Crystal  Symmetry  System  Functional  Remark  Result
TiSi2 (titanium disilicide)  No. 63  Br at a vacancy trap on the Si sublattice, minimum-energy Si position, Br coordination: 4 Ti + 8 Si  RPBE on rescaled r²SCAN geometries  not checked against measurements; the lowest interstitial has a host atom off its site, which may take a high barrier to reach; includes the vacancy's move to another kind of site  binding energy of interstitial bromine to the vacancy excluding ZPE (positive for attraction) 4.70 eV; trapping energy of interstitial bromine at the vacancy (positive if trapping is favourable, including r2SCAN zero-point energy) 4.69 eV
Ga substituting for Sn next to a S vacancy in free-standing monolayer 1T-SnS2  -  -  rev-vdW-DF2  such values missed their lab check  ε(0/-) − Ev 1.44 eV; Ec − ε(0/-) 0.04 eV; vacuum-referenced (0/-1) charge transition level -5.50 eV
Hf2Si2O5N2 with an amorphous structure  -  reaction Hf-O + H2 → Hf-H + H-O of one molecule with one Hf-O bond, at the barrier top, for one 2.21 Å bond chosen for a low TS, joining the attacked Hf (6 O neighbours) and the leaving O (3 Hf neighbours, at 99° and 137° to the bond)  r²SCAN+rVV10  a learned potential made the glass; other bonds change too; the attacked bond doesn't fully break; a higher saddle may lie on the way  QTAIM charge of the attacked Hf center 2.56 e; atoms-in-molecules (AIM) net charge of the leaving oxygen -1.25 e; q_Bader(attacking H of the molecule) -0.43 e; Bader charge of the transferred hydrogen 0.42 e
amorphous SiO2 with 4.1 OH groups/nm²  -  C atom (in C4H10AlO; bonded to 3 H and C; one of 2 alike) of the adsorbed product of the step O-H* + AlMe2(OiPr) → O-AlMe(OiPr)* + CH4, adsorption density 0.69 nm⁻²  HSE06 ΔSCF on r²SCAN+rVV10 geometries  its lab check passed, but had no case like this; one small patch, and a learned potential made the glass; the surface is metastable, as it has a lower form; the product may have lower forms  BE(C 1s) relative to E_vac of the surface prior to adsorption (single-line experimental calibration) 290.12 eV